Simulation summary

With r2SCAN meta-GGA, we obtain for NaCdAs [Pnma] an arsenic electric field gradient (Vzz) of -7.10 ×10²¹ V/m², an asymmetry parameter η of the As EFG tensor of 0.67, an As NQCC (absolute value) of 53.4 MHz and a highest ν_NQR(As) of 28.6 MHz.